At the transition-state theory on r2SCAN+rVV10 level, the reaction O-[C4H12NSi]* + Ru(acac)3 → O-Ru(acac)2* + [C4H12NSi]acac (Ru(acac)3 = tris(acetylacetonato)ruthenium) at a full inhibitor layer of bis(dimethylamino)dimethylsilane (bound by SiMe2(NMe2)2 + H* → SiC4H12N* + C2H7N; 0.7 per nm²) on methylated amorphous SiO2 (a model of SiOCH), with 2.8 Si-CH3 and 1.4 OH per nm² (1.45 nm² cell, gas at 10 Pa) (remark: not checked against measurements; a higher saddle may lie on the way; crowded by its periodic images; one patch of a glass that a learned potential made; the slab may have a lower form; with estimated vibrations) shows a log10 of the forward prefactor in s⁻¹ at 250 °C, with the adsorbed state as the initial state of 10.5 and a log k (base 10, k in s⁻¹) for the surface reaction from the adsorbed state at 250 °C of -24.0.
At the r2SCAN+rVV10 level, a free-standing (111) film of 5 cation layers cut from monoclinic (P21/c) Hf0.5Zr0.5O2 (Hf and Zr in alternate planes, with 1 NH3 taken up on each face per 49 Å² cell) (remark: not checked against measurements) shows a mean cation–anion bond length in cation layer 1 (numbered from the surface, average of the two faces) of 2.123 Å, a mean cation–anion bond length in cation layer 2 (numbered from the surface, average of the two faces) of 2.130 Å and a mean cation–anion bond length in cation layer 3 (numbered from the surface, average of the two faces) of 2.132 Å.
According to DD-RSH-CAM, interstitial Ni in hexagonal La2O3 (P-3m1) (remark: a lower state may be missing; less sure for a partly filled d or f shell; r2SCAN misplaces the host's 4f levels; a charge may not be stable; the host's gap may be too wide; this method missed its lab check) has a (-/2-) CTL above the VBM of 6.13 eV and a (-/2-) CTL below the CBM of 0.15 eV.
At the r2SCAN-D4//PBE0-D3(BJ) level, gaseous RhF2 shows a ΔE(BS doublet − quartet) of 21.8 kJ mol⁻¹.
According to LC-ωPBE-D3(BJ)/SMD//B3LYP-D4, Ge–H bond scission in GeF$_{3}$-H by F⁻(aq) (microsolvated by 3 extra waters, 1 mol/L etchant, associative route) (remark: this method missed its lab check) has a Gibbs free energy of the reactant complex relative to the separated reactants at 25 °C of 34.2 kJ mol⁻¹, a relative Gibbs energy of the intermediate adduct (25 °C, separated reactants taken as zero) of -12.4 kJ mol⁻¹, a Gibbs energy of the second transition state relative to the separated reactants (Ge-F forms, Ge-H breaks and 3 H transfers, 25 °C) of 78.2 kJ/mol and a Gibbs energy ΔG of the post-reactive complex relative to the reactants at infinite separation (25 °C) of -46.5 kJ mol⁻¹.
According to harmonic transition-state theory on optB88-vdW//rev-vdW-DF2, Mo(PF$_{2}$)$_{2}$(PF$_{3}$)$_{3}$(ads) → Mo(PF$_{2}$)$_{2}$(PF$_{3}$)$_{2}$(ads) + PF$_{3}$(ads) on Mo(110) (remark: the same calculation in rev-vdW-DF2 missed its lab check on barriers; a bond is so stretched that an adsorbate may be little more than its pieces; the barrier may be too low, as DFT didn't follow the whole path) has a log₁₀ of the forward rate constant k$_{f}$ (s⁻¹) at 200 °C of 10.4, a log₁₀ of the forward rate constant k$_{f}$ (s⁻¹) at 300 °C of 10.8 and a log₁₀ of the forward rate constant k$_{f}$ (s⁻¹) at 400 °C of 11.1.
At the r2SCAN + Landauer transport level, the Σ5 (310)[001] symmetric tilt grain boundary in fcc Ir (remark: this method missed its lab check; may not be converged) shows a RA of 0.792 fΩ m², an average electron reflection coefficient of 61.8 % and a Landauer–Büttiker conductance per unit area of 0.7800 ×10¹⁵ S/m².
According to TASK on r2SCAN geometries, Al-doped SiGe (F-43m, 7.3×10²⁰ cm⁻³, 3.12% of Si sites substituted) (non-SOC calculation, ordered alloy host at its undoped r2SCAN lattice constants, periodic neutral impurity array) (remark: the same calculation in HSE06 missed its lab check) has a theoretical host band gap change from the same number of free holes alone (jellium countercharge, no dopant atoms) of 0.018 eV, an optical effective mass for the same hole doping modelled by a uniform neutralising background instead of dopants of 0.294 m0 and an unscreened plasma energy of the undoped host at the same hole concentration with a jellium background of 1.85 eV.